trigonal SrAl2Ge2 (P-3m1, trigonal), neutral Sr-site vacancy, Sr-rich conditions
functional: r²SCAN
E_f (unrelaxed): 3.57 eV

lacunar spinel AlMo4S8 (100) surface (F-43m, cubic), 4 S termination above 2 Mo, from the bulk band edges
functional: HSE
VBM depth below vacuum: 5.69 eV

Sr2Fe2O5 (Ima2), (110) surface, ending in half a plane of Fe over SrO
functional: r²SCAN+U
energy separation of unfilled surface states below the conduction-band bottom: 1.19 eV
isotropic surface stress f (tensile positive): -0.2 N/m

Ti0.767Zr0.233N (Fm-3m, cubic), random substitutional alloy
functional: r²SCAN
formation energy per atom: -1.90 eV/atom

4H-carborundum (P63mc, hexagonal), P-N pair (P_C–N_C)
functional: HSE
(2+/+) charge transition level above the VBM: 2.66 eV
(2+/+) charge transition level below the CBM: 0.48 eV
(+/0) charge transition level above the VBM: 2.68 eV
(+/0) charge transition level below the CBM: 0.46 eV

Ag2AlBS4 (I-4), self-trapped hole
functional: r²SCAN
remark: no self-trapped carrier was found
polaron self-trapping energy: 0.00 eV

trigonal Sr2Bi2Se5 (0001) surface (P-3m1, trigonal), Se termination above Bi, from the bulk band edges
functional: HSE
VBM depth below vacuum: 6.14 eV

stannite Cu2CdGeSe4 (I-42m), (101) surface, ending in half a plane of Cd over Se, from the bulk band edges
functional: r²SCAN
VBM depth below vacuum: 4.89 eV

bixbyite indium sesquioxide, Mo-Mg pair (Mo_In–Mg_In)
functional: PBE0
(2+/+) charge transition level above the VBM: 2.34 eV

B-type dysprosium(III) oxide, C substituting for O, 2a site at (0, 0, 0)
functional: r²SCAN with HSE06 band edges
zero-phonon transition energy for hole capture by the q = -1 defect: 2.90 eV
lattice relaxation energy for hole capture by the -1 charge state: 0.90 eV
average phonon energy ⟨ħω⟩ for hole trapping at a defect of charge -1: 45 meV
lower bound to the Huang-Rhys S factor for hole capture at a centre in charge state -1: 20.2
classical barrier for nonradiative hole capture in charge state -1: 1.11 eV
luminescence band maximum for radiative capture of a hole by the defect with charge -1: 2.00 eV

KErO2 (R-3m), K vacancy, in the growth that favours it most
functional: r²SCAN with HSE06 band edges
remark: further charges may be stable
formation energy with the Fermi level at midgap: -0.24 eV

triclinic Na2Ba2UO2S4 (P-1, triclinic), Na-site vacancy
functional: r²SCAN with HSE06 band edges
remark: further charges may be stable
unpaired-electron count n_unp at a net charge of 0: 1
unpaired-electron count n_unp at a net charge of -1: 0.00

rhombohedral strontium titanium oxide (R-3c, rhombohedral), Co substituting for Ti
functional: HSE
remark: By its imaginary polar vibration the perfect crystal would distort at 0 K, and these numbers are for the undistorted form
(0/-) charge transition level above the VBM: 0.76 eV
(0/-) charge transition level below the CBM: 2.64 eV
(-/2-) charge transition level above the VBM: 1.71 eV
(-/2-) charge transition level below the CBM: 1.69 eV

Hf3Ge2 (P4/mbm), (110) surface, ending in Ge over Hf2Ge2
functional: r²SCAN
vacuum work function: 4.50 eV

GdSc0.125Ti0.875O3 (Pnma, orthorhombic), random substitutional alloy
functional: r²SCAN+U
site-averaged size of the atomic-sphere spin moment on gadolinium: 6.83 Bohr magnetons
site-averaged size of the atomic-sphere spin moment on titanium: 0.66 Bohr magnetons

MgO (Fm-3m), Mg vacancy, in the growth that favours it most
functional: r²SCAN with HSE06 band edges
remark: further charges may be stable
formation energy at the VBM for charge state +2: 4.61 eV
formation energy at the VBM for charge state -1: 5.11 eV
formation energy at the VBM for charge state -2: 7.10 eV

monoclinic niobium trisulphide (P21/c, monoclinic), Cl substituting for S, site multiplicity 4, Wyckoff letter e, coordinates 0.13 0.07 0.92
functional: r²SCAN+rVV10 with HSE06 band edges
(+/0) charge transition level above the VBM: 0.39 eV
(+/0) charge transition level below the CBM: 0.71 eV
(0/-) charge transition level above the VBM: 0.67 eV
(0/-) charge transition level below the CBM: 0.43 eV

Zr5AlSn3 (P63/mcm), (10-11) surface, ending in half a plane of Al over Zr
functional: r²SCAN
outward shift δz of outer Al atoms with respect to mid-slab: 0.00 Å

monoclinic V5Se4 (20-1) surface (C2/m, monoclinic), Se termination above V
functional: r²SCAN
surface energy per unit area: 0.37 J/m2

hexagonal lanthanum(III) oxide, S hopping between interstitial positions, doubly positive
functional: HSE
energy barrier for migration within the (0 0 1) plane: 1.19 eV

hexagonal disodium diselenide (10-11) surface (P63/mmc, hexagonal), half a plane of Na termination above Na and Se
functional: r²SCAN+rVV10
calculated electronic band gap of the surface: 0.82 eV

ilmenite-type ZnTiO3 (R-3), interstitial Zn
functional: r²SCAN with HSE06 band edges
remark: further charges may be stable
unpaired-electron count n_unp at a net charge of +2: 0.00
unpaired-electron count n_unp at a net charge of 0: 2

scheelite-type BaMoO4 (I41/a), (001) surface, ending in 2 O over BaMo
functional: r²SCAN
offset of occupied surface levels above the VB edge: 0.10 eV
isotropic surface stress f (tensile positive): 0.7 N/m

La2Pd3Al5 (Ibam), (010) surface, ending in Al over LaPd
functional: r²SCAN
surface energy per unit area: 1.22 J/m2

cubic ordered GaAs0.75P0.25 (100) surface (P-43m, cubic), half a plane of As termination above 2 Ga, from the bulk band edges
functional: HSE
electron affinity (EA): 3.77 eV

wurtzite magnesium telluride, Mg vacancy migration, ion charge: 2, path: the easiest
functional: r²SCAN+rVV10 on a learned potential's paths
activation barrier for hopping: 0.71 eV

cubic Sr6Al7O16 (110) surface (I-43d, cubic), O (out of SrO2) termination above half a plane of O and Sr2Al
functional: r²SCAN
vacuum work function: 3.17 eV

trigonal Ge3TeSe2 (P3m1, trigonal), As substituting for Ge, Wyckoff 1b, x = 1/3, y = 2/3, z = 0.32, at the chemical potential limit most favourable to the defect
functional: r²SCAN+rVV10 with HSE06 band edges
remark: further charges may be stable
formation energy at the VBM for charge state +1: 0.23 eV
formation energy at the VBM for charge state -1: 1.52 eV

polar orthorhombic hafnium dioxide (Pca21, orthorhombic), Mg substituting for Hf
functional: PBE0
metastable (-/2-) charge transition level above the VBM: 1.49 eV

Zn4B6O13 (I-43m), Be on B's site
functional: r²SCAN with HSE06 band edges
remark: further charges may be stable
unpaired-electron count n_unp at a net charge of 0: 1
unpaired-electron count n_unp at a net charge of -1: 0.00

diamond cubic elemental silicon, N-Ge pair (N_Si–Ge_Si)
functional: HSE
remark: shallow levels aren't counted
most positive stable charge state: 1 e
minimum stable charge: -1 e

monoclinic C4H16I4N2O2Pb (001) surface (P21/c, monoclinic), I (out of HI) termination above H, H (out of HI) and H, from the bulk band edges
functional: r²SCAN+rVV10
VBM depth below vacuum: 5.77 eV